{"formula": "HgAl2SiSb4", "sg": "I-4", "xc": "DFT-r2SCAN", "crystallographic density Dx [g cm⁻³]": 5.35, "energy above the lowest-energy combination of other phases [meV/atom]": 81, "cohesive energy (E_coh) [eV/atom]": 2.87}